First-principles data

PET-OMAD-S (machine-learned potential) run on Sc2YLa3Se3S3 [Cm, monoclinic] finished: formation energy per atom = -1.93 eV/atom
MACE-MPA-0 (machine-learned potential) run on AuGaO3 [Cmmm, orthorhombic] finished: incompressibility = 119 GPa
HSE06 hybrid DFT run on Sc2SiSe [P4/mmm, tetragonal] finished: D(E) averaged from about 0.2 eV below to about 0.2 eV above EF = 0.169 states/eV per atom, Fermi velocity averaged over the Fermi surface = 5.811 10⁵ m/s
DFT (PBEsol) run on GaAlIn2B2N6 [P1, triclinic] finished: lowest ω_opt(Γ) (< 0 if imaginary) = 116.9 cm-1, average high-frequency dielectric constant = 5.927, directionally averaged long-wavelength refractive index = 2.435
rev-vdW-DF2 run on TaLu2KO6 [C2/m, monoclinic] (remark: doubtful: it includes the strain energy of another functional's geometry) finished: formation energy per atom = -3.25 eV/atom
DFT-LDA run on Mg2NBr [R-3m, rhombohedral] finished: calculated Eg = 2.20 eV
WC run on MoNbN [P4/nmm, tetragonal] finished: D(E) averaged from about 0.2 eV below to about 0.2 eV above EF = 0.304 states/eV per atom
r2SCAN meta-GGA run on Al2InPAs2 [P3m1, trigonal], +2% uniaxial strain along [0001] finished: lattice parameter along the a axis = 4.044 Å, c-axis lattice parameter = 10.19 Å, density = 4.024 g cm⁻³, ⟨dNN⟩ = 2.461 Å, shortest In–neighbor distance in the first coordination shell = 2.573 Å, maximum distance from In to its first-shell neighbors = 2.663 Å
r2SCAN meta-GGA run on Ta2ZnCaN2O4 [I-42m, tetragonal] finished: density = 7.928 g cm⁻³, ⟨dNN⟩ = 2.086 Å, lattice parameter along the a axis = 5.382 Å, c-axis lattice parameter = 8.090 Å, average distance d_avg from Ca to the 8 nearest atoms = 2.582 Å, average distance d_avg from Zn to the 8 nearest atoms = 2.504 Å
r2SCAN meta-GGA run on Co7Rh [Fm-3m, cubic], on the lattice of RhCu7 (remark: without LO-TO splitting) finished: maximum zone-center phonon frequency (no LO-TO splitting) = 266 cm-1
DFT (PBEsol) run on PbAg2O2 [C2/c, monoclinic], +2.4% biaxial strain in the (010) plane, other dimensions held finished: lowest ω_opt(Γ) (< 0 if imaginary) = 37.10 cm-1, average high-frequency dielectric constant = 7.897, directionally averaged long-wavelength refractive index = 2.810
PET-OMat-S (machine-learned potential) run on YMg2Sr [Fm-3m, cubic] (remark: without LO-TO splitting) finished: maximum zone-center phonon frequency (no LO-TO splitting) = 188 cm-1